## α-cristobalite SiO2(101) with 4.9 single silanols per nm², band of the O-H stretch of hydrogen-bonded OH2 bonded to Y (one mode per cell) at the reacting site before the step Y-O-H* + HfCl4 → Y-O-HfCl3* + HCl (earlier: YCp3 binds at O-H and loses Cp as CpH, then H2O replaces the grafted group's Cp with OH, releasing CpH (twice)), 1.6 nm² cell
r2SCAN+rVV10 results
remark: one OH had gained or lost an atom beforehand, which the equation doesn't show; noisy force constants
Cartesian IFC between the bonded atoms in the bond direction: 36.8 eV/Å²

## monoclinic HfO2 (P21/c), Ca on Hf's site next to N on O's site, in its lowest form at each charge
DD-r2SCAN results
remark: not checked against measurements
ΔV_rel (q = +1, E_F = E_V): 10.6 Å³
charge-state +1 relaxation volume, Fermi level pinned to the conduction band edge: 11.9 Å³